First-principles data

Q: What does LAK on r2SCAN geometries give for an O atom (bonded to 1 Ga and 3 Zn; 2.67 Å from the defect) at an O vacancy holding two H (charge +2; as one H on metal and a hydroxyl; the missing O was bonded to 3 In and 1 Zn; nearest metals In at 1.8 Å, Zn at 2.0 Å, In at 2.4 Å, In at 2.6 Å and Ga at 3.5 Å) in InGaZnO4 with an amorphous structure (remark: such values missed their lab check; a learned potential made the glass; includes a lasting rearrangement of the glass)?
A: The C_Q (e²qQ/h) of ¹⁷O is -3.65 MHz.